Calculated properties

Within Stillinger-Weber (force field), the (010) facet of Cd3SeTe2 (Imm2) (film thickness 6.9 Å) is found to have a specific surface energy of 0.61 J/m^2.

The (10-10) surface of hcp Al (P63/mmc) (9.9 Å film) was studied in GGA-PBEsol (remark: doubtful: it includes the strain energy of another functional's geometry), where its specific surface energy equals 0.98 J/m^2. Measurements on Al (Fm-3m) find a mean surface energy of 1.14 J/m² (in ultra high vacuum or helium).

Within LDA, the (010) facet of Zr2CoP (P2_1/m) (film thickness 5.5 Å) (remark: doubtful: it includes the strain energy of another functional's geometry) is found to have a specific surface energy of 2.28 J/m^2.

Within r²SCAN, the (110) facet of thortveitite-type Mg2As2O7 (film thickness 15.5 Å) (remark: doubtful: the cells may differ in a second way, such as a distortion that only some of them made, so their differences needn't come from the stated change) is found to have a specific surface energy of 0.61 J/m^2.